Calculations on CdZn2Se2Te (#8) with HSE06 hybrid DFT yield a calculated width of the largest electronic gap close to EF of 1.784 eV and a calculated energy gap between occupied and unoccupied states of 1.784 eV. In experiments on undoped Cu2CdSiS4 (orthorhombic, Pmn21), the band gap is 2.45 eV. With WC, we obtain for Nb substituting for Si in Cu2CdSiS4 (Pmn21) (1 in 4) (remark: doubtful) a calculated width of the largest electronic gap close to EF of 0.889 eV.